DFT results

rock-salt magnesia, N at the O position adjacent to a missing O atom, charge state +2, total spin 1/2, approximate point group C2 / r²SCAN on HSE06 geometries / net unpaired spin on all magnesium atoms combined 0.04 electrons / net unpaired spin on all nitrogen atoms combined 0.78 electrons / net unpaired spin on all oxygen atoms combined 0.18 electrons